Simulation summary

According to HSE06+D3(BJ), Nb4Se3S5 [Cm] (Cm order with 50% unlike pairs) (remark: doubtful: it includes the strain energy of another functional's geometry) has an energy relative to the Cm order with 58% unlike pairs of 2.625 meV/atom.

At the HSE06 level, Li$_3$NaO$_4$Pt [P1, No. 1] (Cm-ordered, unlike-pair fraction 38%) (remark: doubtful: it includes the strain energy of another functional's geometry) shows an energy relative to the Cm order with 58% unlike pairs of 6.040 meV/atom.